Computed values

Within r²SCAN, tellurium replacing phosphorus in tetragonal Ni₅ZnP (space group P4/mmm, No. 123) (site fraction 1/4) is found to have a cell length a of 3.609 Å, a c-axis lattice parameter of 6.289 Å, a mean dopant–neighbour distance over the 8 closest atoms of 2.399 Å and a per-atom volume change ΔV/V_0 of 4.162 %. Ru substituting for Fe in FeCo4 (space group P-3m1) (25% Ru) was studied in r²SCAN, where its cell length a equals 2.501 Å, its c-axis lattice parameter equals 20.50 Å, its mean dopant–neighbour distance over the 12 closest atoms equals 2.551 Å and its per-atom volume change ΔV/V_0 equals 1.236 %. Within r²SCAN, TaPd7 (space group C2/m) is found to have a cell length a of 5.584 Å, a b of 5.582 Å and a c-axis lattice parameter of 8.233 Å. Magnesium replacing scandium (next to 12 Al, 3 La and 1 Sc) in monoclinic LaSc₃Al₈ (space group Cm, No. 8) (site fraction 1/9) was studied in r²SCAN, where its cell length a equals 9.423 Å, its b equals 5.440 Å, its c-axis lattice parameter equals 9.543 Å, its mean dopant–neighbour distance over the 16 closest atoms equals 3.303 Å and its per-atom volume change ΔV/V_0 equals 0.347 %. Within r²SCAN, tetragonal La₂CrIr₃P₄ (space group P4̄m2, No. 115) (remark: not the ground state) is found to have a cell length a of 4.214 Å and a c-axis lattice parameter of 9.707 Å. Indium replacing zinc in kesterite Cu₂ZnGeS₄ (site fraction 1/4) was studied in r²SCAN, where its cell length a equals 5.358 Å, its c-axis lattice parameter equals 10.62 Å, its mean dopant–neighbour distance over the 4 closest atoms equals 2.475 Å and its per-atom volume change ΔV/V_0 equals 2.934 %. Substitutional germanium in 3R graphite (C) (site fraction 1/50) was studied in r2SCAN+rVV10, where its cell length a equals 2.476 Å, its c-axis lattice parameter equals 10.21 Å and its mean dopant–neighbour distance over the 3 closest atoms equals 1.794 Å. Within r²SCAN, trigonal MgZn₂Se₂Te (space group P3m1, No. 156) is found to have a cell length a of 4.177 Å and a c-axis lattice parameter of 20.58 Å. tetragonal Ca₂PtPd₃Si₄ (space group P4̄m2, No. 115) was studied in r²SCAN, where its cell length a equals 4.150 Å and its c-axis lattice parameter equals 10.10 Å. Within r2SCAN+rVV10, Sb substituting for Te (site 7 of 7) in WMo3STe7 (space group P1) (1 in 28) is found to have a cell length a of 3.495 Å, a b of 6.034 Å, a c-axis lattice parameter of 14.48 Å, a mean dopant–neighbour distance over the 3 closest atoms of 2.757 Å and a per-atom volume change ΔV/V_0 of -0.436 %. Within r²SCAN, palladium replacing gold in rhombohedral NiAu₃As₈ (space group R3̄, No. 148) (Pd doping level: 8.33%) is found to have a cell length a of 8.634 Å, a c-axis lattice parameter of 10.58 Å, a mean dopant–neighbour distance over the 6 closest atoms of 2.534 Å and a per-atom volume change ΔV/V_0 of -0.649 %. Within HSE, chlorine replacing oxygen (site 3 of 3) in monoclinic CsNbP₂O₈ (space group C2/m, No. 12) (site fraction 1/24) is found to have a cell length a of 8.842 Å, a b of 5.325 Å, a c-axis lattice parameter of 9.230 Å, an average nearest-neighbor distance at the doped site of 2.103 Å and a per-atom volume change ΔV/V_0 of 3.799 %.